## cubic Cr7Ge (space group Pm-3), +1% (001) biaxial strain, out-of-plane dimension fixed
DFT (r2SCAN) results
mean distance to the closest neighbouring atom: 2.317 Å
minimum first-shell distance around Cr: 2.230 Å
maximum distance from Cr to its first-shell neighbors: 2.802 Å